Simulation summary

1. In-Ga-Zn oxide (amorphous, 1:2:1 metal atomic ratio), In atom (neighbours O at 2.08, 2.15, 2.19, 2.23, 2.30 and 2.32 Å; nearest metal Ga at 3.17 Å; 4.19 Å from the defect) at an O vacancy (charge +1; the missing O was bonded to 1 In and 2 Zn; nearest metals Zn at 1.8 Å, In at 1.8 Å, Zn at 1.9 Å, Ga at 3.5 Å and Ga at 3.7 Å): r²SCAN (remark: a learned potential made the glass; this form is never the stable one in HSE06) s-channel spin population in the atom's projector augmented-wave sphere 0.005 electrons, on-site p spin magnetisation within the PAW radius 0.002 electrons, d-orbital spin population in the atom's PAW sphere 0.001 electrons
2. amorphous InGaZnO4 (cooled at 270 K/ps), Ga atom (neighbours O at 1.81, 1.83, 1.89 and 1.93 Å; H at 2.04 Å; nearest metal Zn at 3.13 Å; 2.04 Å from the defect) at interstitial H (charge 0; as H on metal; nearest metals Zn at 1.8 Å, Ga at 2.0 Å, Zn at 2.7 Å, In at 3.1 Å and Ga at 3.1 Å): HSE06 on r2SCAN geometries (remark: a learned potential made the glass; the structure isn't a minimum in HSE06; this form is never the stable one in HSE06) s-channel spin population in the atom's projector augmented-wave sphere -0.008 electrons, on-site p spin magnetisation within the PAW radius -0.004 electrons, d-orbital spin population in the atom's PAW sphere 0.012 electrons
3. In-Ga-Zn oxide (amorphous, 1:4:1 metal atomic ratio), In atom (neighbours O at 2.03, 2.09, 2.10, 2.19 and 2.28 Å; nearest metal Zn at 3.12 Å; 4.41 Å from the defect) at an O vacancy holding two H (charge +1; as H2; the missing O was bonded to 3 Ga; nearest metals Ga at 1.9 Å, Ga at 2.4 Å, Ga at 2.8 Å, Ga at 3.0 Å and Ga at 3.2 Å): HSE06 on r2SCAN geometries (remark: a learned potential made the glass; this form is never the stable one in HSE06) s-channel spin population in the atom's projector augmented-wave sphere 0.003 electrons, on-site p spin magnetisation within the PAW radius 0.002 electrons, d-orbital spin population in the atom's PAW sphere 0.001 electrons
4. In-Ga-Zn oxide (amorphous, 4:2:3 metal atomic ratio), In atom (neighbours O at 2.08, 2.10, 2.12, 2.13 and 2.22 Å; nearest metal Zn at 2.97 Å; 4.73 Å from the defect) at an O vacancy (charge +1; the missing O was bonded to 3 In; nearest metals In at 2.1 Å, In at 2.1 Å, In at 2.5 Å, Zn at 2.9 Å and In at 3.3 Å): r²SCAN (remark: a learned potential made the glass; it may ionize in a larger cell; this form is never the stable one in HSE06) s-channel spin population in the atom's projector augmented-wave sphere 0.004 electrons, on-site p spin magnetisation within the PAW radius 0.003 electrons, d-orbital spin population in the atom's PAW sphere 0.000 electrons
5. In-Ga-Zn oxide (amorphous, 1:1:4 metal atomic ratio), O atom (neighbours Zn at 1.95 Å (which has 3 O), Zn at 1.98 Å (4 O), Zn at 1.99 Å (4 O), In at 2.24 Å (6 O); 3.02 Å from the defect) at an O vacancy (charge +1; the missing O was bonded to 1 In and 2 Zn; nearest metals Zn at 1.6 Å, Zn at 1.7 Å, Zn at 2.7 Å, In at 3.0 Å and In at 3.1 Å): HSE06 on r2SCAN geometries (remark: a learned potential made the glass; it may ionize in a larger cell; this form is never the stable one in HSE06) s-channel spin population in the atom's projector augmented-wave sphere 0.009 electrons, on-site p spin magnetisation within the PAW radius 0.056 electrons
6. amorphous In-Zn oxide (In:Zn = 5:1), Zn atom (neighbours O at 1.89, 1.90 and 2.12 Å; nearest metal In at 2.88 Å; 1.79 Å from the defect) at an O vacancy (charge +1; the missing O was bonded to 1 In and 2 Zn; nearest metals Zn at 1.8 Å, In at 2.0 Å, Zn at 2.3 Å, In at 3.1 Å and In at 3.6 Å): HSE06 on r2SCAN geometries (remark: a learned potential made the glass; it may ionize in a larger cell; this form is never the stable one in HSE06) s-channel spin population in the atom's projector augmented-wave sphere 0.050 electrons, on-site p spin magnetisation within the PAW radius 0.054 electrons, d-orbital spin population in the atom's PAW sphere 0.006 electrons
7. a-Ga₂O₃, Ga atom (neighbours O at 1.81, 1.86, 1.89 and 1.90 Å; nearest metal Ga at 2.74 Å; 3.11 Å from the defect) at an O vacancy (charge +1; the missing O was bonded to 3 Ga; nearest metals Ga at 1.7 Å, Ga at 1.8 Å, Ga at 2.1 Å, Ga at 3.1 Å and Ga at 3.1 Å): HSE06 on r2SCAN geometries (remark: a learned potential made the glass; this form is never the stable one in HSE06) s-channel spin population in the atom's projector augmented-wave sphere 0.006 electrons, on-site p spin magnetisation within the PAW radius 0.005 electrons, d-orbital spin population in the atom's PAW sphere 0.001 electrons
8. In-Ga-Zn oxide (amorphous, 1:3:6 metal atomic ratio), O atom (neighbours Ga at 1.88 Å (which has 3 O), Zn at 2.00 Å (4 O), Zn at 2.07 Å (5 O), Zn at 2.16 Å (4 O); 3.02 Å from the defect) at an O vacancy (charge +1; the missing O was bonded to 2 Ga and 1 Zn; nearest metals Ga at 1.7 Å, Ga at 1.8 Å, Zn at 2.6 Å, Zn at 3.2 Å and Ga at 3.3 Å): r²SCAN (remark: a learned potential made the glass; this form is never the stable one in HSE06) s-channel spin population in the atom's projector augmented-wave sphere 0.003 electrons, on-site p spin magnetisation within the PAW radius 0.059 electrons
9. In-Ga-Zn oxide (amorphous, 2:1:3 metal atomic ratio), O atom (neighbours Zn at 2.01 Å (which has 4 O), In at 2.10 Å (5 O), In at 2.12 Å (3 O); 2.85 Å from the defect) at an O vacancy (charge +1; the missing O was bonded to 1 In and 2 Zn; nearest metals In at 1.4 Å, Zn at 2.5 Å, Zn at 2.8 Å, In at 3.0 Å and Zn at 3.2 Å): r²SCAN (remark: a learned potential made the glass; this form is never the stable one in HSE06) s-channel spin population in the atom's projector augmented-wave sphere 0.007 electrons, on-site p spin magnetisation within the PAW radius 0.065 electrons
10. a-InZnO (In:Zn = 2:1), In atom (neighbours O at 2.07, 2.08, 2.11, 2.27 and 2.35 Å; nearest metal In at 2.94 Å; 2.29 Å from the defect) at an O vacancy (charge +1; the missing O was bonded to 4 In; nearest metals In at 2.0 Å, In at 2.3 Å, In at 2.4 Å, In at 2.8 Å and Zn at 3.7 Å): LAK on r2SCAN geometries (remark: a learned potential made the glass; the structure isn't a minimum in HSE06; it may ionize in a larger cell; this form is never the stable one in HSE06) s-channel spin population in the atom's projector augmented-wave sphere 0.000 electrons, on-site p spin magnetisation within the PAW radius 0.001 electrons, d-orbital spin population in the atom's PAW sphere 0.004 electrons
11. In-Ga-Zn oxide (amorphous, 2:3:1 metal atomic ratio), O atom (neighbours Ga at 1.88 Å (which has 4 O), Zn at 1.95 Å (4 O), Zn at 2.07 Å (4 O), Zn at 2.26 Å (5 O); H at 2.26 Å; 2.26 Å from the defect) at interstitial H (charge 0; as H on metal; nearest metals Zn at 1.8 Å, Ga at 2.6 Å, Ga at 2.7 Å, Ga at 2.9 Å and Zn at 3.1 Å): HSE06 on r2SCAN geometries (remark: a learned potential made the glass; this form is never the stable one in HSE06) s-channel spin population in the atom's projector augmented-wave sphere 0.007 electrons, on-site p spin magnetisation within the PAW radius 0.117 electrons
12. a-GaZnO (Ga:Zn = 5:1), Ga atom (neighbours O at 1.87, 1.91, 2.01 and 2.17 Å; nearest metal Ga at 2.73 Å; 1.85 Å from the defect) with the most spin in its sphere at an O vacancy holding one H (charge 0; as H on metal; the missing O was bonded to 3 Ga and 1 Zn; nearest metals Ga at 1.6 Å, Ga at 1.9 Å, Ga at 2.3 Å, Zn at 2.7 Å and Ga at 3.4 Å): HSE06 on r2SCAN geometries (remark: a learned potential made the glass; this form is never the stable one in HSE06) s-channel spin population in the atom's projector augmented-wave sphere 0.112 electrons, on-site p spin magnetisation within the PAW radius 0.104 electrons, d-orbital spin population in the atom's PAW sphere 0.010 electrons
13. In-Ga-Zn oxide (amorphous, 1:3:2 metal atomic ratio), Zn atom (neighbours O at 1.89, 2.03, 2.05 and 2.08 Å; nearest metal Ga at 3.01 Å; 4.73 Å from the defect) at an O vacancy (charge +1; the missing O was bonded to 3 Ga; nearest metals Ga at 1.7 Å, Ga at 1.7 Å, Zn at 3.1 Å, Ga at 3.3 Å and Zn at 3.3 Å): HSE06 on r2SCAN geometries (remark: a learned potential made the glass; this form is never the stable one in HSE06) s-channel spin population in the atom's projector augmented-wave sphere 0.003 electrons, on-site p spin magnetisation within the PAW radius 0.002 electrons, d-orbital spin population in the atom's PAW sphere 0.000 electrons
14. a-GaZnO (Ga:Zn = 1:2), Zn atom (neighbours O at 1.86, 1.93 and 1.94 Å; nearest metal Ga at 2.84 Å; 2.45 Å from the defect) at an O vacancy (charge +1; the missing O was bonded to 4 Zn; nearest metals Zn at 1.8 Å, Zn at 2.4 Å, Zn at 2.5 Å, Zn at 2.5 Å and Ga at 3.2 Å): HSE06 on r2SCAN geometries (remark: a learned potential made the glass; this form is never the stable one in HSE06) s-channel spin population in the atom's projector augmented-wave sphere 0.006 electrons, on-site p spin magnetisation within the PAW radius 0.008 electrons, d-orbital spin population in the atom's PAW sphere 0.004 electrons
15. In-Ga-Zn oxide (amorphous, 4:1:1 metal atomic ratio), In atom (neighbours O at 2.16, 2.18, 2.25, 2.26 and 2.29 Å; nearest metal Ga at 3.03 Å; 1.85 Å from the defect) with the most spin in its sphere at an O vacancy (charge +1; the missing O was bonded to 2 In and 1 Ga; nearest metals In at 1.9 Å, In at 2.0 Å, Ga at 2.8 Å, In at 3.2 Å and In at 4.0 Å): HSE06 on r2SCAN geometries (remark: a learned potential made the glass; it may ionize in a larger cell; this form is never the stable one in HSE06) s-channel spin population in the atom's projector augmented-wave sphere 0.089 electrons, on-site p spin magnetisation within the PAW radius 0.045 electrons, d-orbital spin population in the atom's PAW sphere 0.010 electrons
16. In-Ga-Zn oxide (amorphous, 3:1:2 metal atomic ratio), H atom (neighbours Zn at 1.75 Å (which has 4 O), Zn at 1.90 Å (4 O); nearest O at 2.20 and 2.38 Å) with the most spin in its sphere at interstitial H (charge 0; as H on metal; nearest metals Zn at 1.7 Å, Zn at 1.9 Å, In at 2.7 Å, Ga at 3.1 Å and In at 3.3 Å): HSE06 on r2SCAN geometries (remark: a learned potential made the glass; the structure isn't a minimum in HSE06; this form is never the stable one in HSE06) s-channel spin population in the atom's projector augmented-wave sphere 0.236 electrons